Calculated properties

CsKS (space group P42/mmc) by MACE-MPA-0 (machine-learned potential) (remark: without LO-TO splitting) -> highest-frequency Γ mode without LO–TO splitting 152 1/cm
CoAlCu (space group I4mm) by DFT-HSE06 (remark: without LO-TO splitting) -> highest-frequency Γ mode without LO–TO splitting 325 1/cm
LaZn5P (space group P4/mmm) by DFT-HSE06 (remark: without LO-TO splitting) -> highest-frequency Γ mode without LO–TO splitting 200 1/cm
Hf-Pt-Pd-Cu compound HfPtPdCu (space group I-4m2) by DFT-PBEsol (remark: without LO-TO splitting) -> highest-frequency Γ mode without LO–TO splitting 188 1/cm